DFT results

MoCSi [I4mm, tetragonal] (-1.6% isotropic strain within the (001) plane) was studied in PBEsol, where its lattice strain perpendicular to the (001) planes equals 1.004 %. Within PBEsol, the Ba-Al-Sn compound BaAlSn [P-6m2, hexagonal] (with the lattice vectors of BaAlGe) is found to have a θ$_D$ from elastic constants of 289.7 K.